| Compound | Case | Method | Remark | Result |
|---|---|---|---|---|
| amorphous InGaZnO4 cooled from the melt at 270 K/ps | O atom (of a hydroxyl; neighbours Zn at 1.86 Å (which has 3 O), Zn at 1.96 Å (5 O); H at 0.983 Å; 0.98 Å from the defect) at interstitial H (charge +1; as a hydroxyl; nearest metals Zn at 2.3 Å, Zn at 2.4 Å, Ga at 2.5 Å, Ga at 2.8 Å and In at 3.2 Å), 1 eV broadening, energy scale calibrated to ZnO's measured peak | LAK with a full core hole on r2SCAN geometries | such values missed their lab check; a learned potential made the glass | leading-edge position of the O K-edge XAS at σ_abs = 0.25 Mb 533.11 eV; O K-edge XAS centroid (528–548 eV) 539.49 eV; O K-edge NEXAFS peak position (1st of 2) 536.9 eV; energy of the 2nd of 2 peaks in the O K-edge XANES 539.9 eV |
| a-In–Ga–Zn–O with cation ratio In:Ga:Zn = 1:3:2 | O atom (neighbours Ga at 1.89 Å (which has 3 O), Zn at 1.98 Å (4 O), Zn at 2.06 Å (5 O), Zn at 2.08 Å (5 O); 2.72 Å from the defect) at an O vacancy (charge 0; the missing O was bonded to 3 Ga; nearest metals Ga at 1.4 Å, Ga at 1.6 Å, Ga at 3.3 Å, Zn at 3.3 Å and Zn at 3.3 Å), 1 eV broadening, energy scale calibrated to ZnO's measured peak | LAK with a full core hole on r2SCAN geometries | such values missed their lab check; a learned potential made the glass | leading-edge position of the O K-edge XAS at σ_abs = 0.25 Mb 531.64 eV; O K-edge XAS centroid (528–548 eV) 538.73 eV; O K-edge NEXAFS peak position (1st of 4) 534.6 eV; energy of the 2nd of 4 peaks in the O K-edge XANES 536.4 eV; position of the 3rd of 4 oxygen K-edge X-ray absorption peaks 538.8 eV; location of the 4th of 4 maxima in the O K-edge absorption cross-section 543.3 eV |